Calculated properties

amorphous InGaZnO4, O atom (bonded to 1 In, 1 Ga and 2 Zn; 3.45 Å from the defect) at an O vacancy holding one H (charge +1; as H on metal; the missing O was bonded to 2 In, 1 Ga and 1 Zn; nearest metals Ga at 1.7 Å, In at 2.4 Å, Zn at 2.6 Å, In at 2.8 Å and Zn at 3.2 Å)
functional: r²SCAN
remark: not checked against measurements; a learned potential made the glass; without the cell's charged background, about 0.2 eV higher per unit of positive charge; with the core hole its sign may differ
initial-state ΔBE(O 1s) vs. the O mean in the defect-free film: -0.04 eV
defect-induced initial-state shift in the O 1s binding energy of the same atom: 0.14 eV